Computed values

Formula, Space group, Functional, B/G, P-wave velocity V_P [km/s], Transverse acoustic velocity [km/s], v_m [km/s], θ_D [K], Minimum lattice thermal conductivity [W m-1 K-1]
triclinic C6H7ClN2O2, P-1, r2SCAN+rVV10, 3.29, 4.13, 1.92, 2.16, 297, 0.94